With HISS, we obtain for Co replacing Hf in baddeleyite-type hafnium oxide (total magnetic moment 3 μB for q = +2 and 2 μB for q = +1, metastable configuration at q = +2) (remark: the same atoms are lower as another defect; the spin is unsure; the host also self-traps holes; such values missed their lab check) a vertical photoionization energy for hole emission from charge state +2 of 2.11 eV.